DFT results

[ωB97M-V//ωB97X-D3(BJ)] gaseous CuCl(NMe3), name: chloro(trimethylamine)copper (remark: the ion is at best metastable): Cu(4s) character of the attached electron's orbital after anion fragmentation = 73 %, Cl(3p) character of the attached electron's orbital after anion fragmentation = 9 %, proportion of the fragmented anion's extra-electron orbital not accounted for by shells occupied in the isolated atoms = 13 %, ⟨r²⟩^(1/2) of the extra electron's orbital in the dissociated anion = 2.2 Å